Simulation summary

Compound, System, Functional, Remark, Result
"hexafluoroacetylacetone (enol) adsorbed on Si0.5Ge0.5(100)-(2×1), with one Cl on each dimer atom", "coverage 0.82 per nm², intact", r²SCAN+rVV10, one random arrangement of the alloy, shortest adsorbate-surface C(ads)···Cl(surf) contact (non-bonded) 3.31 Å
"hexafluoroacetylacetone (enol) adsorbed on Si(100)-(2×1), with one Cl on each dimer atom", "coverage 0.85 per nm², intact", r²SCAN+rVV10, -, shortest adsorbate-surface C(ads)···Cl(surf) contact (non-bonded) 3.34 Å; largest Δr(C–F) upon adsorption -0.021 Å